crystal & system & functional & remark & result \\
\hline
regular Si–O bond, near-interface, SiO$_2$ on GaN polar faces & 1.3 Å into the amorphous SiO2 from interface 1, the Ga face, (0001), of GaN against SiO2, total charge 0, reaction: among the atoms of Si-O + HCl, a step that breaks O-H and forms O-H & HISS & one path at one site in one model; not checked against measurements & formation energy of the initial state from the neutral site and gas-phase HCl -1.14 eV; final-state energy relative to the isolated neutral site and gas-phase HCl -1.39 eV \\
intact Al–O bond close to the Al$_2$O$_3$/In$_{0.5}$Ga$_{0.5}$As(001) interface with As termination & 1.0 Å into the amorphous Al2O3 from interface 1, the upper As-terminated (001) face of In0.5Ga0.5As against Al2O3, total charge 0, reaction: Al-O + HCl → Al-Cl + H-O & HISS & one path at one site in one model; the bonds that change differ from those named; an end point may not be fully relaxed; the path dips below its start; not checked against measurements & formation energy of the initial state from the neutral site and gas-phase HCl 0.69 eV \\
a regular Si-O bond near the interface of monoclinic HfO2(001) on amorphous SiO2 & 0.6 Å into the amorphous SiO2 from interface 1, total charge 0, reaction: Si-O + HCl → Si-Cl + H-O & RPBE & one path at one site in one model; the bonds that change differ from those named; an end point may not be fully relaxed; not checked against measurements & formation energy of the initial state from the neutral site and gas-phase HCl 0.57 eV; transition-state energy relative to the isolated neutral site and gas-phase HCl 2.76 eV; final-state energy relative to the isolated neutral site and gas-phase HCl 1.84 eV \\